As3Ga2In4P3 (Cm) by AM05 (remark: doubtful: the gap is so narrow that the bands may be inverted) → hole eff. mass (directional harmonic avg.) 0.064 mₑ
CsH2PO4 (P21) by GGA-PBEsol → lowest optical phonon frequency at Γ (imaginary shown as negative) 36.72 cm⁻¹, orientationally averaged electronic relative permittivity εr,∞ 2.450, directionally averaged long-wavelength refractive index 1.565; vs measured: CsH2PO4 (P21/m): refractive index = 1.508 (at 589 nm, least principal value, optical microscopy)
Zn3S2Se (P3m1), +1.2% biaxial strain in the (11-20) plane by GGA-PBE → strain component in the direction normal to (11-20) -0.813 %
Br4TlY (Cmmm) by GGA-PBEsol → formation energy -1.6 eV per atom
ordered BiOCl0.75Br0.25 (Amm2), (001) biaxial strain, ε = -3% by PBE+D3(BJ) → first-shell Cl bond distance (max.) 4.055 angstrom, strain component in the direction normal to (001) 4.825 %
AlCa2O6Ta (P4/mmm) by r²SCAN → volume per atom 12 Å³ per atom
Cd2SeTe (R-3m), +1.5% shear strain between [1-100] and [0001] by PW91 → theoretical electronic band gap 0.0 eV
wurtzite InP (P63mc), +1.5% uniaxial strain along [0001] by GFN1-xTB (tight binding) → energy difference ΔE with respect to the unstrained lattice 1.863 meV atom⁻¹, σ_uniaxial (tensile > 0) 1.514 GPa
CaPSY (P4/mmm) by TPSS → DOS within ~0.2 eV of EF 0.020 states/eV per atom
HfSe6SnZr (P3m1) by PET-OMat-S+D3(BJ) (machine-learned potential) → volume per atom 25 Å³ per atom
LaNaS6Sn2 (P4/mmm) by PET-OMat-S (machine-learned potential) → volume per atom 25 Å³ per atom
ordered SnS0.5Se0.5, ultrathin sheet, lattice parameters set to Ge2SSe values by HSE06@PBE → theoretical Eg^dir 1.777 eV